First-principles data

Compound, Symmetry, Method, Arithmetic mean of the Voigt and Reuss shear moduli [GPa], Young's modulus (Voigt–Reuss–Hill average) [GPa], Elastic stiffness constant C11 [GPa], Elastic stiffness constant C12 [GPa], Elastic stiffness constant C13 [GPa], Elastic stiffness constant C33 [GPa]
SnSi5C6, P3m1, SevenNet-l3i5 (machine-learned potential), 115.0, 291.4, 379.6, 158.2, 95.16, 420.3